First-principles data

* TiNbC (11-20) surface (P3m1), 6.1-Å-thick slab: r2SCAN workfunction 3.22 eV
* fcc NiH (001) surface, 9.2-Å-thick slab: PBE workfunction 4.63 eV
* W2MoSi6 (100) surface (C2/m), 7.8-Å-thick slab: r2SCAN+SOC workfunction 4.58 eV
* ordered Ta0.5Nb0.5C (11-20) surface (P-6m2), 9.2-Å-thick slab: PBE workfunction 3.92 eV